| crystal | space group | system | functional | volume [Å³/atom] |
|---|---|---|---|---|
| orthorhombic Sn3Se2Te | Immm, No. 71 | - | PET-MAD-S 1.6 (machine-learned potential) | 29.1 |
| rhombohedral In2NAs | R3m, No. 160 | uniaxially strained by -2% along [0001] | r2SCAN | 21.3 |